First-principles data

[OFR2] In4BiSb3 (I4mm): calculated band-gap energy = 0.00 eV
[PBEsol+DMFT] Co4Ni (Immm): maximum PM-phase persistent d-shell moment = 0.798 μB, instantaneous d-shell moment (maximum over sites) = 1.615 μB, quasiparticle mass enhancement = 2.169
[SG4] Pd5In6 (C2/m), neutral Pd vacancy (site 2 of 3), Pd-rich environment, 33 atoms per supercell (remark: doubtful: it includes the strain energy of another functional's geometry): formation enthalpy = 1.25 eV
[MEAM (force field)] Mn3Fe4 (R3m) (remark: not the ground state): elastic stiffness constant C44 = 33.69 GPa, Poisson's ratio (Voigt–Reuss–Hill average) = 0.377, polycrystalline longitudinal sound velocity = 5.265 km s⁻¹, isotropic aggregate VS = 2.339 km s⁻¹, Debye characteristic temperature from elastic data = 342.7 K
[WC] HfZr12Zn3 (P4/mmm): D(E) averaged from about 0.4 eV below to about 0.4 eV above EF = 1.070 states/eV per atom
[r2SCAN meta-GGA] Ba3CaRu2O9 (P63/mmc), neutral Ca-on-Ba antisite (site 1 of 2), 30-atom cell (remark: not the ground state): mean outward relaxation of the nearest neighbours around the defect = -0.031 Å, largest atomic shift in the host crystal = 0.554 Å
[DFT (PBEsol)] LuCo3B2 (P6/mmm), Zr substituting for Lu, 1-in-6 replacement: D(E) averaged from about 0.4 eV below to about 0.4 eV above EF = 0.595 states/eV per atom
[DFT-LDA] Hf2Si (P-62m): ΔHf = -0.72 eV atom⁻¹ [measured: Hf2Si (I4/mcm): formation enthalpy -190 kJ/mol (298 K)]